First-principles data

clean Ru(0001), C atom (bonded to H and 2 C, and to 2 Ru of the surface) of intact adsorbed Mo(C6H6)2, adsorbate coverage of 0.99 per nm² | r²SCAN ΔSCF on r²SCAN+rVV10 geometries (remark: its lab check passed, but had no case like this; partly dissociated, with a bond stretched by over 18%; at best metastable, as a reacted form is lower) | core-level C 1s binding energy (from the Fermi level, calibrated to one measured line): 284.67 eV
hydroxylated α-Al₂O₃(0001) slab carrying 15.3 bridging OH groups per square nanometer of surface, C atom (in C4H12N2Sb; bonded to 3 H and N; one of 4 alike) of the adsorbed product of the step O-H* + Sb(NMe2)3 → O-Sb(NMe2)2* + HNMe2, adsorbate coverage of 0.73 per nm² | r²SCAN ΔSCF on r²SCAN+rVV10 geometries (remark: its lab check passed, but had no case like this; the product may have lower forms; less sure, as electrons probably drifted into a level that the hole pulls down) | core-level C 1s binding energy (from the vacuum level of the adsorbate-free surface, calibrated to one measured line): 290.12 eV
amorphous SiO2 with 4.1 OH per nm², C atom (in C2H7O2Si; bonded to 3 H and Si) of the adsorbed product of the step O-SiMe(OMe)2* + H2O → O-SiMe(OH)(OMe)* + MeOH (earlier: SiMe(OMe)3 binds at O-H and loses OMe as MeOH), coverage 0.69 per nm² | HSE06 ΔSCF on r²SCAN+rVV10 geometries (remark: its lab check passed, but had no case like this; one small patch, and a learned potential made the glass; the surface is metastable, as it has a lower form; the product may have lower forms) | core-level C 1s binding energy (from the vacuum level of the adsorbate-free surface, calibrated to one measured line): 290.13 eV
clean m-HfO₂(001), C atom (bonded to 3 H and Si; one of 3 alike) of intact adsorbed SiMe3(NMe2), adsorbate coverage of 0.95 per nm² | r²SCAN ΔSCF on r²SCAN+rVV10 geometries (remark: its lab check passed, but had no case like this; the surface is metastable, as it has a lower form; a bond of the surface opens) | core-level C 1s binding energy (from the vacuum level of the adsorbate-free surface, calibrated to one measured line): 289.68 eV
clean (0001) surface of β-Si₃N₄, C atom (in C10H29N5Ta; bonded to 3 H and N; C-N 1.51 Å; one of 2 alike) of reacted Ta(NMe2)5 (split into C8H23N4Ta (on N and Si), H (on N) and C2H6N (on Si)), adsorbate coverage of 0.67 per nm² | HSE06 ΔSCF on r²SCAN+rVV10 geometries (remark: its lab check passed, but had no case like this; the surface is metastable, as it has a lower form; other products may be lower) | core-level C 1s binding energy (from the vacuum level of the adsorbate-free surface, calibrated to one measured line): 290.39 eV
clean (100) facet of the cubic polymorph of TaN (distorted structure), C atom (bonded to 2 H and 2 C; 2.7 Å above the adsorbate-free surface's top heavy atom) of intact adsorbed BuSH, adsorbate coverage of 0.65 per nm² | r²SCAN ΔSCF on r²SCAN+rVV10 geometries (remark: its lab check passed, but had no case like this; the thin slab distorts; the surface is metastable, as it has a lower form; the slab is probably too thin, so it may be 0.4 eV off; the hole is probably overscreened in this small cell) | core-level C 1s binding energy (from the Fermi level, calibrated to one measured line): 286.13 eV
bare Pt(111), C atom (in C6H18N3Ti; bonded to 3 H and N; one of 6 alike) of the adsorbed product of the step Ti(NMe2)4 → Ti(NMe2)3* + NMe2*, coverage 0.94 per nm² | PBEsol ΔSCF on r²SCAN+rVV10 geometries (remark: its lab check passed, but had no case like this; the program warned about the relaxation's electronic state; the product may have lower forms) | core-level C 1s binding energy (from the Fermi level, calibrated to one measured line): 285.16 eV
bare wurtzite ZnO(10-10) surface, C atom (in C4H10N; bonded to 3 H and C; one of 2 alike) of the adsorbed product of the step SiH2(NEt2)2 → SiH2(NEt2)* + NEt2*, adsorbate coverage of 0.75 per nm² | r²SCAN ΔSCF on r²SCAN+rVV10 geometries (remark: its lab check passed, but had no case like this; the product may have lower forms) | core-level C 1s binding energy (from the vacuum level of the adsorbate-free surface, calibrated to one measured line): 289.80 eV
clean m-ZrO₂(-111), C atom (in C4H9O; bonded to O and 3 C) of reacted tBuOH (split into C4H9O (on Zr) and H (on O)), adsorbate coverage of 0.75 per nm² | HSE06 ΔSCF on r²SCAN+rVV10 geometries (remark: its lab check passed, but had no case like this; other products may be lower) | core-level C 1s binding energy (from the vacuum level of the adsorbate-free surface, calibrated to one measured line): 291.40 eV